DFT results

| Crystal | Symmetry | Functional | Result |
|---|---|---|---|
| scheelite YNbO4 | - | r2SCAN | gap slope with pressure -0.1 meV/GPa; calculated gap slope with log volume 0.02 eV; calculated least direct gap slope with log volume -0.80 eV; hydrostatic bulk modulus 139 GPa |
| Ca3CmTi4O12 | #6 | r2SCAN+U | site moments (Cm) 6.39 μB |
| Sc2Ru4GaAl | #123 | r2SCAN | shear modulus 73.9 GPa; Young's modulus 195 GPa; Poisson ratio 0.32; density 8.31 g/cm³; hydrostatic bulk modulus 181 GPa; universal anisotropy index 0.01 |
| Sn6As2Te3S | #12 | r2SCAN+rVV10 | field gradient Vzz (As) -2.93 ×10²¹ V/m²; field gradient's asymmetry (As) 0.56; quadrupole coupling size (As) 22.1 MHz; highest NQR line (As) 11.6 MHz; field gradient Vzz (S) -1.90 ×10²¹ V/m²; field gradient's asymmetry (S) 0.74 |